First-principles data

At the r2SCAN+SOC level, electrons in MgGa4O7 [C2/c] shows a Seebeck coefficient S at T = 600 K and doping concentration 1e+18 cm⁻³ of -441 uV/K, a Seebeck coefficient S at T = 600 K and doping concentration 1e+19 cm⁻³ of -248 uV/K and a Seebeck coefficient S at T = 600 K and doping concentration 1e+20 cm⁻³ of -90 uV/K. At the HSE06+SOC level, hole carriers in tetragonal Cu$_{3}$VO$_{4}$ [#121] shows a Seebeck coefficient S at T = 600 K and doping concentration 1e+18 cm⁻³ of 795 uV/K, a Seebeck coefficient S at T = 600 K and doping concentration 1e+19 cm⁻³ of 597 uV/K, a Seebeck coefficient S at T = 600 K and doping concentration 1e+20 cm⁻³ of 399 uV/K and a Seebeck coefficient S at T = 600 K and doping concentration 1e+21 cm⁻³ of 208 uV/K. According to r2SCAN+SOC, electrons in Cu3AsS4 [Pmn21] (remark: The undoped crystal's own electrons and holes change the coefficient by 10 μV/K or more up to 10¹⁸ per cm³ at 300 K, up to 10¹⁹ at 600 K and up to 10²⁰ at 900 K, and the second set's often at heavier doping and lower temperature too. Those values hang on the gap, and on giving electrons and holes the same relaxation time. r2SCAN usually makes a gap too narrow. HSE06 gives these bands a gap of 0.94 eV) has a Seebeck coefficient S at T = 600 K and doping concentration 1e+18 cm⁻³ of -112 uV/K, a Seebeck coefficient S at T = 600 K and doping concentration 1e+19 cm⁻³ of -201 uV/K, a Seebeck coefficient S at T = 600 K and doping concentration 1e+20 cm⁻³ of -216 uV/K and a Seebeck coefficient S at T = 600 K and doping concentration 1e+21 cm⁻³ of -101 uV/K. According to r2SCAN+SOC, conduction electrons in monoclinic C$_{7}$H$_{6}$CuIN$_{4}$ [#5] (remark: The electrons are so heavy that they may hop rather than move in bands, which the calculation assumes) has a Seebeck coefficient S at T = 600 K and doping concentration 1e+18 cm⁻³ of -786 uV/K, a Seebeck coefficient S at T = 600 K and doping concentration 1e+19 cm⁻³ of -588 uV/K, a Seebeck coefficient S at T = 600 K and doping concentration 1e+20 cm⁻³ of -389 uV/K and a Seebeck coefficient S at T = 600 K and doping concentration 1e+21 cm⁻³ of -182 uV/K. According to r2SCAN+SOC, hole carriers in hexagonal Y$_{2}$O$_{3}$ [#164] has a Seebeck coefficient S at T = 600 K and doping concentration 1e+18 cm⁻³ of 690 uV/K, a Seebeck coefficient S at T = 600 K and doping concentration 1e+19 cm⁻³ of 493 uV/K, a Seebeck coefficient S at T = 600 K and doping concentration 1e+20 cm⁻³ of 307 uV/K and a Seebeck coefficient S at T = 600 K and doping concentration 1e+21 cm⁻³ of 171 uV/K. According to HSE06+SOC, electrons in C10H12CdN4O4 [P-1] has a Seebeck coefficient S at T = 600 K and doping concentration 1e+18 cm⁻³ of -708 uV/K, a Seebeck coefficient S at T = 600 K and doping concentration 1e+19 cm⁻³ of -510 uV/K, a Seebeck coefficient S at T = 600 K and doping concentration 1e+20 cm⁻³ of -312 uV/K and a Seebeck coefficient S at T = 600 K and doping concentration 1e+21 cm⁻³ of -116 uV/K. According to HSE06+SOC, holes in Sr3MoO6 [C2/m] has a Seebeck coefficient S at T = 600 K and doping concentration 1e+18 cm⁻³ of 800 uV/K, a Seebeck coefficient S at T = 600 K and doping concentration 1e+19 cm⁻³ of 601 uV/K, a Seebeck coefficient S at T = 600 K and doping concentration 1e+20 cm⁻³ of 406 uV/K and a Seebeck coefficient S at T = 600 K and doping concentration 1e+21 cm⁻³ of 225 uV/K. According to r2SCAN+SOC, holes in Ba3Si2B6O16 [P-1] (remark: The holes are so heavy that they may hop rather than move in bands, which the calculation assumes) has a Seebeck coefficient S at T = 600 K and doping concentration 1e+18 cm⁻³ of 814 uV/K, a Seebeck coefficient S at T = 600 K and doping concentration 1e+19 cm⁻³ of 615 uV/K, a Seebeck coefficient S at T = 600 K and doping concentration 1e+20 cm⁻³ of 417 uV/K and a Seebeck coefficient S at T = 600 K and doping concentration 1e+21 cm⁻³ of 217 uV/K. According to HSE06+SOC, conduction electrons in chalcopyrite CaGeN$_{2}$ has a Seebeck coefficient S at T = 600 K and doping concentration 1e+18 cm⁻³ of -432 uV/K, a Seebeck coefficient S at T = 600 K and doping concentration 1e+19 cm⁻³ of -239 uV/K and a Seebeck coefficient S at T = 600 K and doping concentration 1e+20 cm⁻³ of -85 uV/K. At the HSE06+SOC level, holes in KAu(SO4)2 [C2/c] (remark: The holes are so heavy that they may hop rather than move in bands, which the calculation assumes) shows a Seebeck coefficient S at T = 600 K and doping concentration 1e+18 cm⁻³ of 769 uV/K, a Seebeck coefficient S at T = 600 K and doping concentration 1e+19 cm⁻³ of 571 uV/K, a Seebeck coefficient S at T = 600 K and doping concentration 1e+20 cm⁻³ of 372 uV/K and a Seebeck coefficient S at T = 600 K and doping concentration 1e+21 cm⁻³ of 168 uV/K. At the r2SCAN+SOC level, hole carriers in monoclinic FeGeSe [#14] (remark: The undoped crystal's own electrons and holes change the coefficient by 10 μV/K or more up to 10²⁰ per cm³ at 600 K and up to 10²⁰ at 900 K, and the second set's often at heavier doping and lower temperature too. Those values, of which some even have their sign reversed, hang on the gap, and on giving electrons and holes the same relaxation time. r2SCAN usually makes a gap too narrow) shows a Seebeck coefficient S at T = 600 K and doping concentration 1e+18 cm⁻³ of -168 uV/K, a Seebeck coefficient S at T = 600 K and doping concentration 1e+19 cm⁻³ of 153 uV/K, a Seebeck coefficient S at T = 600 K and doping concentration 1e+20 cm⁻³ of 411 uV/K and a Seebeck coefficient S at T = 600 K and doping concentration 1e+21 cm⁻³ of 226 uV/K. According to r2SCAN+SOC, conduction electrons in orthorhombic ScPt$_{2}$Si [#63] (remark: The undoped crystal's own electrons and holes change the coefficient by 10 μV/K or more up to 10²¹ per cm³ at 300 K, up to 10²¹ at 600 K and up to 10²¹ at 900 K, and the second set's often at heavier doping and lower temperature too. Those values, of which some even have their sign reversed, hang on the overlap, and on giving electrons and holes the same relaxation time) has a Seebeck coefficient S at T = 600 K and doping concentration 1e+18 cm⁻³ of 6 uV/K, a Seebeck coefficient S at T = 600 K and doping concentration 1e+19 cm⁻³ of 6 uV/K, a Seebeck coefficient S at T = 600 K and doping concentration 1e+20 cm⁻³ of 6 uV/K and a Seebeck coefficient S at T = 600 K and doping concentration 1e+21 cm⁻³ of 5 uV/K.